## amorphous HfO2 film surface with an areal OH density of 6.7/nm², tricarbonyl(trimethylenemethane)ruthenium adsorbed, in-plane cell area 1.19 nm², pressure of the gas 10 Pa
transition-state theory on optB88-vdW//r2SCAN+rVV10 results
remark: not checked against measurements; one patch of a glass that a learned potential made
log10 of the equilibrium fractional coverage by the intact molecule, ignoring reactions (250 °C): -4.8

## bare Ru(0001), reaction HfCl4 → HfCl3* + Cl* at a full inhibitor layer of butylphosphonic acid (bound by BuPO3H2 → PC4H10O3* + ½ H2; 5.7 per nm²), 1.57 nm² cell, gas at 10 Pa
transition-state theory on r2SCAN+rVV10 results
remark: not checked against measurements; a higher saddle may lie on the way; an inhibitor lifts off the surface, over an unknown barrier; from a constrained structure, not a true saddle; includes a rearrangement of the surface; the inhibitors move aside, over an unknown barrier; the reference layer relaxed to a lower form; with estimated vibrations
log10 of the prefactor of the reaction from the adsorbed state in s⁻¹ (250 °C): 12.0
log10 of the rate constant of the reaction from the adsorbed state in s⁻¹ (250 °C): -11.5

## amorphous In-Ga-Zn oxide (In:Ga:Zn = 3:1:2), O atom (bonded to 1 In, 1 Ga and 2 Zn; 3.93 Å from the defect) at an O vacancy (charge +2; the missing O was bonded to 1 In, 2 Ga and 1 Zn; nearest metals Zn at 2.0 Å, In at 2.1 Å, Ga at 2.2 Å, Ga at 2.3 Å and In at 3.7 Å)
r2SCAN meta-GGA results
remark: such values missed their lab check; a learned potential made the glass; includes a lasting rearrangement of the glass
quadrupole coupling C_Q of ¹⁷O: -2.18 MHz
field-gradient asymmetry η: 0.70

## low-density amorphous structure of InGaZnO4 at 5.24 grams per cubic centimetre, In atom (bonded to 5 O; to 6 O without the defect; 2.36 Å from the defect) at an O vacancy (charge 0; the missing O was bonded to 2 In and 1 Ga; nearest metals In at 2.4 Å, In at 2.5 Å, Ga at 3.1 Å, Ga at 3.4 Å and In at 3.5 Å)
HSE06 on r2SCAN geometries results
remark: such values missed their lab check, which had only other elements; a learned potential made the glass
quadrupole coupling C_Q of ¹¹⁵In: 127 MHz

## am-SiO2 with a surface OH concentration of 4.1 per nm², Si atom (in Cl4HOSi2; bonded to O, Cl and Si, and to O of the surface) of the adsorbed product of the step O-Si(SiCl3)Cl2* + H2O → O-Si(SiCl3)Cl(OH)* + HCl (earlier: Si2Cl6 binds at O-H and loses Cl as HCl; SiCl3 = trichlorosilyl), adsorption density 0.69 nm⁻²
r2SCAN ΔSCF on r2SCAN+rVV10 geometries results
remark: its lab check passed, but had no case like this; one small patch, and a learned potential made the glass; the surface is metastable, as it has a lower form; the product may have lower forms
core-level Si 2p3/2 binding energy (from the vacuum level of the adsorbate-free surface, calibrated to one measured line): 108.06 eV
core-level Si 2p3/2 binding-energy shift (relative to the substrate's own line): -0.80 eV
initial-state part of the Si 2p3/2 shift (relative to the substrate's own line): -0.41 eV
final-state (screening) part of the Si 2p3/2 shift (relative to the substrate's own line): -0.39 eV

## gas-phase dissociation ZrCp2Cl2⁺ → ZrCp2Cl⁺ + Cl
ωB97M-V//ωB97X-D3(BJ) results
remark: not checked against measurements
dissociation energy at 0 K: 2.01 eV

## gas-phase ion-pair formation e⁻ + Hf(iPr)(OMe)3 → Hf(OMe)3⁺ + iPr⁻ + e⁻
PBE0-D3(BJ)//ωB97X-D3(BJ) results
remark: not checked against measurements
thermochemical threshold energy at 0 K: 9.19 eV

## NiCaN (P4_2/mmc), no grain boundaries, completely diffuse surface scattering, orientation average
r2SCAN + a Boltzmann size-effect model results
remark: not checked against measurements; its bulk resistivity comes from a calculation that missed its lab check
thin-film resistivity at 295 K (5 nm thick): 188 μΩ cm
thin-film resistivity at 295 K (10 nm thick): 119 μΩ cm
thin-film resistivity at 295 K (20 nm thick): 80.6 μΩ cm
thin-film resistivity at 295 K (50 nm thick): 55.0 μΩ cm

## In-Ga-Zn oxide (amorphous, 2:1:1 metal atomic ratio), Ga atom (with a share of the trapped electrons; neighbours O at 1.83, 1.87 and 1.91 Å; nearest metal Ga at 2.64 Å; 1.58 Å from the defect) at an O vacancy (charge 0; the missing O was bonded to 1 In and 2 Ga; nearest metals Ga at 1.6 Å, Ga at 1.6 Å, In at 2.1 Å, Zn at 3.2 Å and In at 3.2 Å)
r2SCAN meta-GGA results
remark: such values missed their lab check; a learned potential made the glass
quadrupole coupling C_Q of ⁷¹Ga: -11.7 MHz
field-gradient asymmetry η: 0.43

## Rh3LaSi2 (P6/mmm), r2SCAN-optimized geometry
LAK results
ballistic conductance per area (across the (0001) plane): 0.661 ×10¹⁵ S/m²
ballistic conductance per area (across the (10-10) plane): 0.236 ×10¹⁵ S/m²
ballistic conductance per area (across the (11-20) plane): 0.237 ×10¹⁵ S/m²
ballistic conductance per area (across the (10-11) plane): 0.560 ×10¹⁵ S/m²

## cubic Y2O3 (Ia-3), As on Y's site, on the 8a site with 6 O neighbours at a mean 2.28 Å
r2SCAN with HSE06 band edges results
zero phonon line (hole capture at charge -2): 3.94 eV
relaxation energy (hole capture at charge -2): 1.11 eV
mean phonon energy (hole capture at charge -2): 47 meV
lower bound on the Huang Rhys factor (hole capture at charge -2): 23.6
classical barrier to nonradiative capture (hole capture at charge -2): 1.82 eV
emission width at 300 K (hole capture at charge -2): 0.63 eV

## CHC on Ni/Si-terminated NiSi(111) in the presence of preadsorbed silicon (13.0 × 10¹⁴ atoms/cm²), surface cell area 1.16 nm²
r2SCAN+rVV10//rev-vdW-DF2 results
remark: the same calculation in rev-vdW-DF2 missed its lab check on clean surfaces
formation energy (against CH4(g) and H2(g)): 3.14 eV
change in adsorption energy from the clean surface (positive if weaker): -0.07 eV